Simulation summary

Formula & Symmetry & observed & Method & Remark & E$_{f}$ [eV atom⁻¹] \\
\hline
tetragonal GaInN$_{2}$ & P4/mmm, No. 123 & - & PW91 & doubtful: it includes the strain energy of another functional's geometry & 0.25 \\
trigonal MnSnNAs & P3m1, No. 156 & - & DFT-PBEsol & - & 0.12 \\
Hf2NiCu & Amm2 & - & DFT-PBEsol & - & -0.31 \\
rhombohedral AuInNCl & R3m, No. 160 & - & PBE+D3(BJ) & - & 0.27 \\
orthorhombic In$_{4}$P$_{3}$As & Amm2, No. 38 & - & DFT-PBEsol & - & -0.20 \\
GeF2 & P212121 & formation enthalpy -157.35 kcal/mol, or -2.2745 eV/atom (298 K) & PET-MAD-S 1.6 (machine-learned potential) & - & -2.19 \\
trigonal Sr$_{4}$Nb$_{2}$O$_{9}$ & P$\bar{3}$m1, No. 164 & - & SevenNet-l3i5 (machine-learned potential) & - & -2.80 \\
monoclinic In$_{4}$PAs$_{2}$Sb & Cm, No. 8 & - & DFT-r2SCAN & - & -0.32 \\
tetragonal SrCu$_{2}$O$_{2}$ & I4$_{1}$/amd, No. 141 & - & DFT (LDA) & doubtful: it includes the strain energy of another functional's geometry & -1.55 \\
y-yttrium disilicate & - & - & RPBE & doubtful: it includes the strain energy of another functional's geometry & -3.08 \\
Pb2TiReO6 & Fm-3m & - & WC & doubtful: it includes the strain energy of another functional's geometry & -1.81 \\
tetragonal CrTaN$_{2}$ & P4/mmm, No. 123 & - & LAK & doubtful: it includes the strain energy of another functional's geometry & -0.84 \\